- H-terminated Si0.5Ge0.5(100)-(2×1) (one H per dimer atom), surface Ge atom (bonded to H and 2 Ge, and to C of the adsorbate; 0.1 Å above the adsorbate-free surface's top heavy atom) beside reacted C2H2 (inserted into a surface Ge-Si bond), at a coverage of 0.82/nm²: r2SCAN+rVV10 (remark: one random arrangement of the alloy; other products may be lower) d_Ge-H 1.54 angstrom, shortest Ge-Ge bond distance 2.43 angstrom, length of the longest germanium–germanium bond 2.44 angstrom, r(Ge_surf–C_ads) 1.95 angstrom